A 2D sheet of ordered W0.5Mo0.5S1.5Te0.5 (Pm) (1L) was studied in DFT (LDA) (remark: doubtful), where its valence band maximum below the vacuum level equals 6.14 eV.
ordered Si0.5Ge0.25Sn0.25 (11-20) (R3m) (8.2 Å slab, dangling bonds saturated with H) was studied in PET-OMAD-S (machine-learned potential), where its excess energy per unit surface area vs. the bulk and free H2 molecules equals 0.198 J/m².